Computed values

yttrium rhodium germanide Y2Rh2Ge (space group C2/c) | r²SCAN | r2SCAN resistivity of a square wire of width 8 nm at 300 K, including any spin-orbit correction: 78.8 micro-ohm cm | Drude momentum relaxation time of electrons at 300 K in r2SCAN, with any spin-orbit coupling correction included: 5.6 fs | ρ_ph(77 K) from Ziman's formula (r2SCAN, with any SOC correction): 18.42 micro-ohm cm | r2SCAN plasma energy including any spin-orbit correction: 3.02 eV | temperature coefficient of the phonon-limited resistivity at 300 K (r2SCAN, with any spin-orbit correction): 0.348 % per K | resistivity anisotropy ρ_max/ρ_min: 3.00